Calculated properties

compound & space group & functional & enthalpy of formation [eV per atom] \\
\hline
Y$_{6}$Al$_{3}$O & Cmc2$_{1}$, #36 & r2SCAN & -0.9 \\
Al₄Cu₈Er & No. 139 & r2SCAN & -0.3 \\
Mg$_{2}$Sc$_{3}$CrS$_{8}$ & R-3m, #166 & r2SCAN & -1.8 \\
cubic Laves phase LaPt$_{2}$ & - & r2SCAN & -1.2 \\
ordered HgGeAs₀.₅P₁.₅ & C2, monoclinic & r2SCAN & 0.0 \\
Zr$_{4}$Os$_{2}$N & Fd-3m, #227 & r2SCAN & -0.9 \\
Nb$_{3}$MoRu & Cmcm, #63 & r2SCAN & -0.3 \\
Ho$_{3}$GaSe$_{2}$ & Immm, #71 & r2SCAN & -1.6 \\